DFT results

formula & symmetry & case & theory & remark & overall ΔE per removed atom [eV] \\
\hline
LaF3(s) & P-3c1 & etch reaction LaF3(s) + Hacnac(g) → LaF2(acnac)(g) + HF(g) (acnac = 4-iminopent-2-en-2-olate) & RPBE//r2SCAN+rVV10 & only r2SCAN+rVV10 has a lab check's verdict & 2.56 \\
α-AlF3(11-20) & - & reaction Al* + 3 F* + 3 Sn(acac)2(g) → Al vacancy + Al(acac)3(g) + 3 SnF(acac)(g) at a top Al atom (originally bonded to 5 F), 1.39 nm² cell & rev-vdW-DF2//r2SCAN+rVV10 & r2SCAN+rVV10 missed its lab check on which materials etch & 1.83 \\
beta-ZrF4 (100) & - & reaction Zr* + 4 F* + 2 HNMe2(g) → Zr vacancy + ZrF2(NMe2)2(g) + 2 HF(g) at a top Zr atom (originally bonded to 6 F), 1.54 nm² cell & HSE06-D3(BJ)//r2SCAN+rVV10 & r2SCAN+rVV10 missed its lab check on which materials etch & 5.28 \\
amorphous Al2O3 (7.2 F nm⁻²) & - & reaction Al* + 3 F* + Hhfac(g) → Al vacancy + AlF2(hfac)(g) + HF(g) at a top Al atom (originally bonded to 2 O and 2 F), 1.11 nm² cell & ωB97M-V//r2SCAN+rVV10 & r2SCAN+rVV10 missed its lab check on which materials etch; one patch of a glass that a learned potential made; the surface is metastable, as it has a lower form & 2.23 \\
glassy HfF4 & - & reaction Hf* + 4 F* + CH3OH(g) → Hf vacancy + HfF3(OCH3)(g) + HF(g) at a top Hf atom (originally bonded to 6 F), 1.39 nm² cell & rev-vdW-DF2//r2SCAN+rVV10 & r2SCAN+rVV10 missed its lab check on which materials etch; one site of one small amorphous model & 2.56 \\
chlorinated (-111)-oriented slab of monoclinic HfO2 with 9.2 × 10¹⁴ chlorine atoms per cm² & - & reaction Hf* + 4 Cl* + 2 HNMe2(g) → Hf vacancy + HfCl2(NMe2)2(g) + 2 HCl(g) at a top Hf atom (originally bonded to 4 O and 3 Cl), 1.31 nm² cell & ωB97M-V//r2SCAN+rVV10 & r2SCAN+rVV10 missed its lab check on which materials etch; includes the strain of a crowded layer; may include a rearrangement of the surface & 3.39 \\
β-ZrF4(100) with one added ZrF4 unit & - & reaction Zr* + 4 F* + 3 C2H6(g) → ZrF(C2H5)3(g) + 3 HF(g) at the added Zr atom (originally bonded to 6 F), 1.54 nm² cell & RPBE//r2SCAN+rVV10 & r2SCAN+rVV10 missed its lab check on which materials etch & 7.47 \\